a perfect crystal of fcc Cu (pulled normal to (513) at 0 K with the lateral lattice held and no shear, in its smallest cell, which allows no slip, tension positive) was studied in DFT (PBEsol), where its σ_n at ε = 0% equals 0.0 GPa, its σ_n at ε = 3% equals 6.4 GPa, its σ_n at ε = 6% equals 11.4 GPa, its σ_n at ε = 9% equals 15.3 GPa, its σ_n at ε = 12% equals 18.2 GPa and its σ_n at ε = 15% equals 20.0 GPa.
a perfect crystal of C11b MoSi2 (pulled normal to (101) at 0 K with the lateral lattice held and no shear, in its smallest cell, which allows no slip, tension positive) was studied in DFT (r2SCAN), where its σ_n at ε = 18% equals 42.5 GPa, its σ_n at ε = 21% equals 43.6 GPa, its σ_n at ε = 22.5% equals 43.7 GPa, its σ_n at ε = 23.25% equals 43.6 GPa, its σ_n at ε = 24% equals 43.5 GPa and its σ_n at ε = 27% equals 42.8 GPa.